{"formula": "C4H5N3O5", "sg": "P-1", "case": "-2.4% biaxial strain in the (001) plane", "xc": "SOGGA", "remark": "doubtful", "directionally averaged hole effective mass (harmonic mean) [m_e]": 4.063}
{"formula": "orthorhombic ordered Sc₀.₂₅In₀.₂₅Al₀.₅N", "sg": "Cmmm, No. 65", "xc": "DFT (PBEsol)", "ΔH_f [eV per atom]": -0.95}
{"formula": "K2AgAuTe2", "sg": "C2/m", "xc": "HSE06 hybrid DFT", "ΔH_f [eV per atom]": -0.72}
{"formula": "ScSF", "sg": "P63/mmc", "xc": "DFT (PBEsol)", "crystal density [g/cm^3]": 3.751, "average nearest-neighbor distance [Å]": 2.342, "cell parameter a [Å]": 3.664, "unit-cell parameter c [Å]": 7.313, "average distance from the Sc site to its 3 nearest neighbors [Å]": 2.115}
{"formula": "W", "xc": "DFT (PBEsol)", "remark": "doubtful", "crystal density [g/cm^3]": 19.41, "average nearest-neighbor distance [Å]": 2.734, "average distance from the W site to its 12 nearest neighbors [Å]": 2.875, "experiment": "density 19.3 g/cm³ (bcc, wire)"}
{"formula": "monoclinic MnAuSe₄", "sg": "P2/m, No. 10", "case": "spins up-up-down", "xc": "HSE12s", "theoretical band-gap energy [eV]": 0.00}
{"formula": "orthorhombic Sr₃TaN₃", "sg": "Cmcm, No. 63", "xc": "DFT (PBEsol)", "ΔH_f [eV per atom]": -1.01}
{"formula": "tetragonal Fe₄TiSi₃", "sg": "P4/mmm, No. 123", "case": "-1% biaxial strain in the (001) plane", "xc": "DFT (PBEsol)", "D(E) averaged from about 0.2 eV below to about 0.2 eV above E_F [states/eV per atom]": 0.249, "E_strain [meV per atom]": 3.678, "mean in-plane stress σ_∥ (positive = tensile) [GPa]": -5.401}